We ran r²SCAN+rVV10 on r²SCAN geometries on brittle cleavage along a (111) sheet of Ir solutes occupying Co lattice sites in CoSi2 (space group Fm-3m, #225) (fluorite (C1) structure, 2.05 Ir atoms/nm², i.e. 1 per 4 primitive cells of the cleavage plane, no net charge in the cell, fracture between atomic planes separated by 1.53 Å, both surfaces terminated by Si) (remark: not checked against measurements) and found that its change in the rigid work of separation per Ir atom (from the pure crystal's) is -0.46 eV, its peak traction (in rigid separation, estimated at r2SCAN's peak opening) is 30.3 GPa and its relative change in the peak traction (from the pure crystal's, estimated at r2SCAN's peak opening) is -4.8 %.